{"compound": "orthorhombic silver aluminum oxide", "system": "(0 1 0) facet, 3.4 Å film", "method": "SevenNet-l3i5+D3(BJ) (machine-learned potential)", "surface energy [J/m2]": 1.5}